First-principles data

[HSE06] CdHfPd2 in #225: bulk modulus = 147 GPa
[HSE06] WMoCo8Al2 in #156: magnetic moment per atom = 1.3 μB/atom